DFT results

a free pair of neutral strontium and barium atoms (ΔE = E_pair − ΣE_atom, lowest electronic state identified) was studied in scalar-relativistic r²SCAN (remark: not checked against measurements), where its pair interaction energy at an interatomic distance of 2.4 Å equals 2.574 eV, its pair interaction energy at an interatomic distance of 2.6 Å equals 1.311 eV, its pair interaction energy at an interatomic distance of 2.8 Å equals 0.613 eV, its pair interaction energy at an interatomic distance of 3 Å equals 0.219 eV, its pair interaction energy at an interatomic distance of 3.25 Å equals -0.011 eV and its pair interaction energy at an interatomic distance of 3.5 Å equals -0.045 eV.

An O atom (bonded to 1 Ga and 3 Zn; 3.98 Å from the defect) at interstitial H (charge -1; as a hydroxyl; nearest metals Ga at 2.4 Å, Ga at 2.5 Å, Zn at 2.5 Å, Ga at 2.7 Å and Ga at 2.9 Å) in amorphous Ga-Zn oxide (Ga:Zn = 1:1) was studied in r²SCAN (remark: such values missed their lab check; a learned potential made the glass; metals trap two of the electrons, and in HSE06 such forms are almost never as stable as charge +1; includes a lasting rearrangement of the glass), where its ¹⁷O quadrupolar coupling constant C_Q equals 2.19 MHz and its asymmetry parameter of the nuclear quadrupole interaction equals 0.23.

Within RPBE at r²SCAN's lattice, N on Si's site next to S on Si's site in diamond cubic Si [Fd-3m] (charge 0, C3v symmetry) is found to have a mean bond length d_N–Si from the defect N to its 3 nearest Si atoms (64-atom host supercell, 1×1×1 k-mesh) of 1.841 Å and a mean bond length d_S–Si from the defect S to its 3 nearest Si atoms (64-atom host supercell, 1×1×1 k-mesh) of 2.320 Å.

Within PBE0-D3(BJ)//ωB97X-D3(BJ), the gas-phase reaction Si(CH3)2(N(CH3)2)2 + Si(OCH3)(OSiH3)3 → Si(CH3)2(N(CH3)2)(OSi(OSiH3)3) + N(CH3)3 (second reactant: a molecular model of a methoxy group; surface modeled: silica) (remark: not checked against measurements) is found to have an enthalpy of reaction at 298 K of -118.9 kJ/mol.

Within GGA-PBEsol, randomly distributed substitutional Ti on Ta sites in TaC [#225] (24% of Ta sites, equivalent to 12.0 per 100 total lattice sites) is found to have a typical Ti–Ti NN distance of 3.08 Å, a typical nearest-neighbor distance from Ti to Ta of 3.08 Å, a typical nearest-neighbor distance from Ti to C of 2.17 Å, a typical Ta–Ta NN distance of 3.10 Å, a typical nearest-neighbor distance from Ta to C of 2.19 Å and a typical C–C NN distance of 3.09 Å.

Within ωB97M-V//ωB97X-D3(BJ), gaseous MoOCl(NH2) (name: amidochlorooxomolybdenum) (remark: the singlet is spin-contaminated, so the true gap may differ much; a ground state's spin is unsure) is found to have an electronic energy difference (singlet minus triplet) of 0.10 eV.

gaseous VH3 (name: vanadium trihydride) was studied in ωB97M-V//ωB97X-D3(BJ) (remark: spin-contaminated), where its V 3d contribution to the orbital from which the electron is removed in vertical ionisation equals 98 % and its RMS radius of the vertically ionized orbital equals 0.8 Å.

A Ga atom (neighbours O at 1.82, 1.86 and 1.86 Å; H at 1.58 Å; nearest metal Zn at 3.13 Å; 1.58 Å from the defect) at an O vacancy holding one H (charge 0; as H on metal; the missing O was bonded to 1 In and 2 Ga; nearest metals Ga at 1.7 Å, In at 2.3 Å, Ga at 2.5 Å, Ga at 3.5 Å and Zn at 3.6 Å) in amorphous InGaZnO4 of low density (5.53 g/cm³) was studied in HSE06 on r²SCAN geometries (remark: a learned potential made the glass; it may ionize in a larger cell; this form is never the stable one in HSE06), where its s contribution to the local spin moment in the PAW sphere equals 0.006 electrons, its atomic p spin population (PAW sphere) equals 0.009 electrons and its n_d↑ − n_d↓ in the atom's PAW sphere equals 0.003 electrons.

Within r²SCAN ΔSCF on r²SCAN+rVV10 geometries, α-cristobalite SiO₂(101) with a surface NH₂ density of 4.9 nm⁻² (remark: its lab check passed, but had no case like this; one of several forms of this termination; the surface is metastable, as it has a lower form) is found to have a binding energy E_b of the 2p3/2 level of interior silicon approximately 4 Å deep (with respect to the vacuum level, aligned to one measured peak) of 107.02 eV and a binding energy E_b of the 1s level of interior oxygen approximately 4 Å deep (with respect to the vacuum level, aligned to one measured peak) of 536.35 eV.

Within PBE0-D3(BJ)//ωB97X-D3(BJ), gas-phase SiH₃⁺ formation via e⁻ + Mo(SiH₃)F₅ → MoF₅ + SiH₃⁺ + 2e⁻ (remark: not checked against measurements) is found to have a thermodynamic threshold energy at 0 K of 9.12 eV.

Within ωB97X-D3(BJ), the transition state of the gas-phase abstraction Ir(acac)(cod) + H → Ir(cyclo[CH2CH2CHCHCH2CHCHCH])(acac) + H2 (doublet path; acac: acetylacetonate, cod: 1,5-cyclooctadiene) is found to have an imaginary frequency magnitude of 1345 1/cm, a Hirshfeld charge of the first reactant fragment of 0.04 e and an excess of spin-up over spin-down electrons on the first reactant's atoms of 0.53.

Within binary-encounter-Bethe (BEB) theory on Hartree-Fock orbitals with an ωB97M-V threshold, gaseous InMe(OEt) (name: ethoxo(methyl)indium) (remark: not checked against measurements) is found to have an ionization rate constant K_iz for Maxwellian electrons at T_e = 2 eV of 5.6e-16 m³/s, an ionization rate constant K_iz for Maxwellian electrons at T_e = 3 eV of 3.5e-15 m³/s, an ionization rate constant K_iz for Maxwellian electrons at T_e = 5 eV of 2e-14 m³/s and an ionization rate constant K_iz for Maxwellian electrons at T_e = 10 eV of 9.6e-14 m³/s.